| compound | symmetry | functional | result |
|---|---|---|---|
| HfTe2 | P6_3mc, #186 | r2SCAN+rVV10 | real permittivity ε′ at 633 nm -2.9; imaginary dielectric function ε2(633 nm) 12 |
| Cu2Ge(PO4)2(OH)2·4H2O | P21/c | r2SCAN | net magnetization 0.00 Bohr magnetons per atom |
| NiMn2Te2 | Ibam, #72 | r2SCAN+rVV10 | E_hull 94 meV/atom; cohesive energy per atom 3.73 eV/atom; density 7.04 g/cm3; DFT+SOC formation energy -0.355 eV/atom |
| Y3GeO7 | C222_1, #20 | r2SCAN | bulk/shear modulus ratio 1.88; speed of sound (longitudinal) 7.12 km s⁻¹; transverse acoustic velocity 3.97 km s⁻¹; average acoustic velocity 4.42 km s⁻¹; Debye temperature (ΘD) 566 K; κ_min 1.5 W m-1 K-1 |